First-principles data

We ran r²SCAN on Be2TeO in Cmmm and found that its computed energy gap is 0.43 eV.
We ran r²SCAN on Ru2CuAl3 in Cmmm (at 5 GPa) and found that its computed energy gap is 0.00 eV.
When Y2PdTe in R-3m is calculated with GAM, the computed energy gap is 0.00 eV.
We ran TASK on CdHg2SeTe2 in I-4m2 and found that its computed energy gap is 0.31 eV.
When ordered Hf0.5Ti0.5Ge2 in Amm2 is calculated with GGA-PBEsol, the computed energy gap is 0.00 eV.
We ran HSE06 on MgZnYSi2 in Pmmm and found that its computed energy gap is 0.00 eV.
We ran HSEsol on K2TeBr4I2 in C2/m and found that its computed energy gap is 2.36 eV.
When Sc2CS in R3m (-1% biaxial strain in the (0001) plane) is calculated with TASK, the computed energy gap is 0.78 eV.